DFT results

DFT-HSE06 gives a vacancy of N in wurtzite AlN in P63mc (charge +2, spin 1/2, about C3v symmetry, nucleus: Al with 4 N at 1.87 to 1.92 Å, 2.97 Å from the atom with the most spin, mean of 6 alike) (remark: the sign means little, as η is near 1) a ²⁷Al CQ of 3.19 MHz and a quadrupolar asymmetry parameter ηQ of 0.97.
PBEsol on HSE06 geometries gives a pair made of a C-for-Al substitution and the Al vacancy (CAl–VAl) in α-Al₂O₃ (charge +2, spin 2, about C1 symmetry, nucleus: Al with 6 O at 1.82 to 2.05 Å, 1.89 Å from the atom with the most spin) (remark: the ground state is unsure) a ²⁷Al CQ of -3.64 MHz and a spin density integrated over the atom's Voronoi cell of -0.004 electrons.
DFT-HSE06 gives a pair made of an Al-for-Si substitution and interstitial C (Al_Si–Cᵢ) in 4H-CSi in P6₃mc (4H polytype, charge 0, spin 1/2, on the quasi-cubic site of Si, about Cs symmetry, nucleus: Al with 5 C at 1.94 to 2.17 Å, part of the defect, 2.17 Å from the atom with the most spin) a ²⁷Al CQ of 18.4 MHz, a quadrupolar asymmetry parameter ηQ of 0.18, a spin density integrated over the atom's Voronoi cell of -0.001 electrons, a s-orbital spin population in the atom's PAW sphere of -0.001 electrons, a net p-electron spin within the atom's projector augmented-wave sphere of -0.002 electrons and an atomic d spin population ρd (PAW sphere) of 0.001 electrons.